Crystal & Space group & Case & Functional & Remark & Result \\
\hline
Mg2NiAl & P6_3/mmc & -0.75% uniaxial strain along [1-100] & HSE & - & density of states within about 0.2 eV of the Fermi level 0.256 states/eV per atom; energy relative to the unstrained cell 0.174 meV/atom; uniaxial stress, positive in tension -0.615 GPa \\
Rh7Co & Fm-3m & - & WC & not the ground state & density of states within about 0.2 eV of the Fermi level 1.371 states/eV per atom; spin polarisation near the Fermi level 5.51 %; largest spin moment on one atom 1.848 μB \\
K2NiH4 & I4/mmm & - & HSE & - & density of states within about 0.2 eV of the Fermi level 0.102 states/eV per atom \\
Np2Rh2In & P4/mbm & - & HSE & - & density of states within about 0.2 eV of the Fermi level 0.509 states/eV per atom; spin polarisation near the Fermi level 13.89 %; largest spin moment on one atom 3.153 μB \\
RuPt2AgCu4 & R-3m & +1% biaxial strain in the (11-20) plane & GGA-PBEsol & - & density of states within about 0.2 eV of the Fermi level 0.745 states/eV per atom; spin polarisation near the Fermi level -22.76 %; largest spin moment on one atom 1.318 μB; energy relative to the unstrained cell 2.330 meV/atom; mean in-plane stress, positive in tension 3.162 GPa \\
Hg2WMoN4 & P-6m2 & - & r²SCAN & - & density of states within about 0.2 eV of the Fermi level 0.404 states/eV per atom \\
Ti3Rh & Cmcm & - & DFT-LDA & - & density of states within about 0.2 eV of the Fermi level 1.020 states/eV per atom \\
Co4NiSi5 & P4/m & - & SOGGA & - & density of states within about 0.2 eV of the Fermi level 0.580 states/eV per atom; spin polarisation near the Fermi level -0.21 %; largest spin moment on one atom 0.145 μB \\
Nb3Mo5 & Imm2 & - & GGA-PBEsol & - & density of states within about 0.2 eV of the Fermi level 0.510 states/eV per atom; shear modulus (Hill average) 103.1 GPa; Young's modulus (Hill average) 271.1 GPa; Poisson's ratio (Hill average) 0.314; longitudinal speed of sound in a polycrystal 6.231 km/s; transverse speed of sound in a polycrystal 3.243 km/s \\
Mg2ZrCrN4 & P2/m & - & PBEsol+SOC & - & density of states within about 0.2 eV of the Fermi level 0.324 states/eV per atom; largest spin moment on one atom 2.094 μB; largest orbital moment on one atom, in size 0.030 μB \\
Na2FeRuO6 & R-3 & - & r²SCAN & doubtful & density of states within about 0.2 eV of the Fermi level 0.409 states/eV per atom; spin polarisation near the Fermi level -36.10 %; largest spin moment on one atom 2.893 μB \\
ReRu2Sb & Fm-3m & on the lattice of MnRu2Sb & DFT-LDA & - & density of states within about 0.2 eV of the Fermi level 2.014 states/eV per atom; mean Fermi velocity 2.244 10⁵ m/s; spin polarisation near the Fermi level -0.84 %; largest spin moment on one atom 0.125 μB \\
V2PdCu & P4/mmm & - & r²SCAN & - & density of states within about 0.2 eV of the Fermi level 0.872 states/eV per atom; mean Fermi velocity 3.252 10⁵ m/s; shear modulus (Hill average) 74.91 GPa; Young's modulus (Hill average) 199.8 GPa; elastic constant C11 242.6 GPa; elastic constant C12 205.3 GPa \\
Mn2Fe3Co2 & Cm & +5.4% shear strain between [010] and [001] & GGA-PBEsol & - & density of states within about 0.2 eV of the Fermi level 1.507 states/eV per atom; spin polarisation near the Fermi level 13.57 %; largest spin moment on one atom 2.249 μB; energy relative to the unstrained cell 8.096 meV/atom; shear stress 4.441 GPa \\
Sn2N2Se & P6_3/mmc & - & r²SCAN & - & density of states within about 0.2 eV of the Fermi level 0.110 states/eV per atom \\
VHfCN & R3m & +1.5% uniaxial strain along [1-100] & rev-vdW-DF2 & - & density of states within about 0.2 eV of the Fermi level 0.467 states/eV per atom; mean Fermi velocity 3.858 10⁵ m/s \\
W2ZrS5Te & P3m1 & - & DFT-LDA & - & density of states within about 0.2 eV of the Fermi level 0.227 states/eV per atom \\
Pb2ZnSnTe4 & P4/mmm & at 1.5 GPa & SOGGA & - & density of states within about 0.2 eV of the Fermi level 0.218 states/eV per atom \\
B11 TiAu & P4/nmm & - & WC & - & density of states within about 0.2 eV of the Fermi level 0.528 states/eV per atom; mean Fermi velocity 3.952 10⁵ m/s \\
CrC & Cmcm & on the lattice of CrB & r²SCAN-L & - & density of states within about 0.2 eV of the Fermi level 0.789 states/eV per atom; mean Fermi velocity 2.980 10⁵ m/s \\
1T-TiTe2 & - & -3% biaxial strain in the (11-20) plane & HSE06+D3(BJ) & - & density of states within about 0.2 eV of the Fermi level 0.306 states/eV per atom; mean Fermi velocity 5.693 10⁵ m/s; energy relative to the unstrained cell 15.61 meV/atom; mean in-plane stress, positive in tension -3.787 GPa \\
Y2CoPt3Si4 & P-4m2 & - & HSE12s & - & density of states within about 0.2 eV of the Fermi level 0.348 states/eV per atom; spin polarisation near the Fermi level -5.53 %; largest spin moment on one atom 1.961 μB \\
V4Mo3Co2 & P-3m1 & at 8 GPa & GGA-PBEsol & - & density of states within about 0.2 eV of the Fermi level 1.236 states/eV per atom \\
TaCu5 & P-62m & +3% uniaxial strain along [0001] & TPSS & - & density of states within about 0.2 eV of the Fermi level 0.393 states/eV per atom \\
rutile TaO2 & P4_2/mnm & -3.6% biaxial strain in the (110) plane & TPSS & - & density of states within about 0.2 eV of the Fermi level 0.327 states/eV per atom \\
Ti5C4N & Immm & +0.75% biaxial strain in the (010) plane & r²SCAN & - & density of states within about 0.2 eV of the Fermi level 0.182 states/eV per atom; energy relative to the unstrained cell 1.977 meV/atom; mean in-plane stress, positive in tension 4.444 GPa \\
Ga3AlN3Sb & Pm & - & r²SCAN+D4 & - & density of states within about 0.2 eV of the Fermi level 0.164 states/eV per atom \\
Ca3RhCu & P2_1/m & +0.8% biaxial strain in the (100) plane & AM05 & doubtful & density of states within about 0.2 eV of the Fermi level 0.358 states/eV per atom \\
Ag2Co5Cu & Cmmm & - & GGA-PBEsol & - & density of states within about 0.2 eV of the Fermi level 1.252 states/eV per atom; spin polarisation near the Fermi level -76.59 %; largest spin moment on one atom 1.688 μB; magnetocrystalline anisotropy (positive for an easy axis) 0.094 meV/atom; magnetocrystalline anisotropy per volume (positive for an easy axis) 1.242 MJ/m³; orbital moment of the most magnetic element 0.108 μB \\
V3Co7 & C2/m & +0.5% biaxial strain in the (100) plane & GGA-PBEsol & - & density of states within about 0.2 eV of the Fermi level 0.978 states/eV per atom; energy relative to the unstrained cell 0.812 meV/atom; mean in-plane stress, positive in tension 2.453 GPa \\
LaCoGe6 & P4/mmm & - & r²SCAN & doubtful & density of states within about 0.2 eV of the Fermi level 0.540 states/eV per atom \\
Co3Ge2Te2 & R-3m & - & rSCAN & - & density of states within about 0.2 eV of the Fermi level 0.571 states/eV per atom; spin polarisation near the Fermi level -41.41 %; largest spin moment on one atom 1.442 μB \\